First-principles data

* Rb2S2 (Immm): G0W0 with spin-orbit coupling calculated band gap 4.18 eV
* NH4GaH3Br (P63mc): HSE06+D3 calculated band gap 5.33 eV
* 2H-CuAlO2 (P63/mmc): hybrid DFT (HSE06) calculated band gap 3.50 eV
* TlMgCl3 (Pm-3m): DD-RSH-CAM with spin-orbit coupling calculated band gap 6.16 eV
* RbF2 (I4/mmm): hybrid DFT (HSE06) calculated band gap 3.98 eV
* Zn2H3(BF4) (Cm): HSE06+D3 calculated band gap 5.88 eV
* KInCl2 (Cmcm): r²SCAN+rVV10 calculated band gap 1.57 eV
* AlTeI (P63mc): DD-r²SCANH with spin-orbit coupling calculated band gap 2.69 eV
* HgI2 (Pna21): r²SCAN+rVV10 calculated band gap 1.79 eV; vs measured: HgI2 (alpha, tetragonal): band gap = 2.13 eV
* ThSe2 (Amm2): hybrid DFT (HSE06) calculated band gap 0.87 eV
* Zn2PoO3Cl2 (Pnma): r²SCAN+rVV10 calculated band gap 3.41 eV
* NaSn4(PO4)3 (R3c): hybrid DFT (HSE06) calculated band gap 4.76 eV
* SnBrF3 (Cmc21): hybrid DFT (HSE06) calculated band gap 2.24 eV
* BiInSe2I (R3m): hybrid DFT (HSE06) calculated band gap 1.43 eV
* Cs2Ni3S4 (Fmmm): hybrid DFT (HSE06) calculated band gap 2.41 eV
* RbSO2F (Cm): hybrid DFT (HSE06) calculated band gap 5.06 eV